| formula | symmetry | system | theory | remark | result |
|---|---|---|---|---|---|
| Al2B3P4As | R3m, rhombohedral | - | LDA | - | m_h* (harmonic average over directions) 0.390 m_e |
| VRhSb | F-43m, cubic | - | r2SCAN | - | magnetization M 0.33 μB/atom |
| LuSbSe | I4/mmm | - | r2SCAN | without LO-TO splitting | highest optical phonon frequency at Γ 172 1/cm |
| CdPbSn2Te4 | P2/m, monoclinic | lattice parameters set to MgPbSn2Te4 values | PBEsol | - | density of states N(E) averaged over approximately E_F ± 0.2 eV 0.157 states/eV per atom |
| Zn2SiO4 | P-3m1, trigonal | - | PBEsol | - | bulk modulus B 138 GPa |
| ScPt2Zn3 | P6/mmm, hexagonal | +1% biaxial strain in (0001), no Poisson relaxation | r2SCAN | - | density of states N(E) averaged over approximately E_F ± 0.2 eV 0.537 states/eV per atom; E_strained − E_unstrained 3.061 meV per atom; average in-plane stress (tensile positive) 2.932 GPa |
| Na2LaBiS4 | P2/m, monoclinic | +1% [100] uniaxial strain | r2SCAN | without LO-TO splitting | highest optical phonon frequency at Γ 263 1/cm |
| Hf2RuCu | Fm-3m, cubic | - | HSE06 | - | lowest zone-center optical phonon frequency (negative if imaginary) 121.2 1/cm |